Calculated properties

DFT-PBEsol gives the (010) surface of ScGaN2 (space group Pmc21) (5.9 Å film) an average nearest-neighbor distance ⟨d_NN⟩ of 1.975 angstrom, an extent of the slab's atomic coordinates along the surface normal of 3.756 angstrom and a minimum nearest-neighbour distance of 1.951 angstrom. HSE06+D3(BJ) gives the (001) surface of LiF (space group Fm-3m) (17.6 Å film) a theoretical lowest direct bandgap of 8.589 eV. Measurements on bulk LiF (rock salt, Fm-3m) find a band gap of 13.7 eV (mostly low-temperature values). MACE-MPA-0 (machine-learned potential) predicts that the (001) surface of NiH (space group Fm-3m) (9.3 Å film) has a surface energy σ of 2.55 J m-2. HSE06@PBE predicts that SrMgSe2 (space group P4/mmm) has a theoretical electronic band gap of 1.76 eV.